Simulation summary

r²SCAN-L run on rhombohedral Sb [R-3m], Nb substituting for Sb, 1 in 54 finished: density of electronic states g(E) within roughly 0.4 eV on either side of the Fermi level = 0.277 states/eV per atom
r²SCAN+D3(BJ)-ATM run on CuGeF6 [P-1], neutral Cu-on-Ge antisite, 32-atom cell finished: calculated largest Eg near the Fermi energy = 2.543 eV, calculated energy gap between occupied and unoccupied states = 0.000 eV
hybrid DFT (HSE06) run on ZnTe(100) [Pmmn, orthorhombic], 8.6-Å-thick slab finished: electron affinity (EA) = 3.28 eV; vs experiment: ZnTe (cubic, F-43m): electron affinity = 3.5 eV
HSE12s run on Sc4Pt2CuZn, film, in (11-20) orientation,, roughly 9 Å in thickness, a {110} face of the cubic parent, outermost copper substituted with iron finished: density of electronic states g(E) within roughly 0.2 eV on either side of the Fermi level = 0.734 states/eV per atom
WC run on Ta2W [I4/mmm], (001) surface, 14.6 Å film (remark: doubtful: it includes the strain energy of another functional's geometry) finished: surface energy per unit area = 2.94 J/m2
DFT (r2SCAN) run on TiNi2Ga(110) [P4/mmm, tetragonal], 4.3-Å-thick slab finished: density of electronic states g(E) within roughly 0.2 eV on either side of the Fermi level = 0.663 states/eV per atom
MS-PBEl run on Ti2Ta2C3 [P-1, triclinic] finished: density of electronic states g(E) within roughly 0.4 eV on either side of the Fermi level = 0.326 states/eV per atom
DFT (PBEsol) run on SrAu5Ga(100) [I-4m2, tetragonal], 10.7-Å-thick slab finished: work function φ = 4.67 eV
DFT (r2SCAN) run on Ba6PtNi [P-31c, trigonal], Co incorporated on the Pt sublattice, 1 out of 4 finished: lattice constant a = 7.771 angstrom, cell length c = 14.82 angstrom, mean dopant–neighbour distance over the 6 closest atoms = 3.054 angstrom, change in average atomic volume = -1.248 %
hybrid DFT (HSE06) run on Ni3C [R-3c, rhombohedral], Be incorporated on the Ni sublattice, 1 out of 24 finished: substitution energy E_sub = -0.09 eV
hybrid DFT (HSE06) run on TaNbSi2P2 [P4mm] finished: density of electronic states g(E) within roughly 0.4 eV on either side of the Fermi level = 0.186 states/eV per atom
DFT (r2SCAN) run on BaCa3Rh8In4 [R-3m, rhombohedral] finished: formation enthalpy = -0.37 eV atom⁻¹
r²SCAN+D4 run on Mg3CdCu6Ga2 [P3m1, trigonal] finished: density of electronic states g(E) within roughly 0.4 eV on either side of the Fermi level = 0.225 states/eV per atom
DFT (PBEsol) run on Cu2ZnSnS4 [I-4], Mo substituting for Zn, 1 in 4 (remark: doubtful: a missing or small moment may come from starting with too little spin, or none) finished: calculated energy gap between occupied and unoccupied states = 0.000 eV
DFT (PBEsol) run on Mg4ScZn5 [P4/mmm, tetragonal] (remark: doubtful) finished: density of electronic states g(E) within roughly 0.4 eV on either side of the Fermi level = 0.404 states/eV per atom
PBEsol+DMFT run on MnCr2S4 [P-1, triclinic], neutral Mn self-interstitial, supercell size: 28 atoms finished: maximum long-time d-shell magnetic moment in the paramagnetic phase = 4.443 μB, maximum short-time (τ = 0) d-shell moment = 4.511 μB